Simulation summary

Crystal & Symmetry & System & Method & Volume [Å³ per atom] \\
\hline
ZrTaRu$_2$ & P4/mmm & - & r2SCAN meta-GGA & 17 \\
TiMoSi$_3$C$_5$ & P3m1 & +2% equibiaxial strain in (0001) & DFT (PBEsol) & 12 \\
Hf$_2$PtSe$_6$ & R-3 & - & r2SCAN+D3(BJ) & 24 \\
La2PdZnO6 & R-3 & - & MACE-MPA-0+D3(BJ) (machine-learned potential) & 12 \\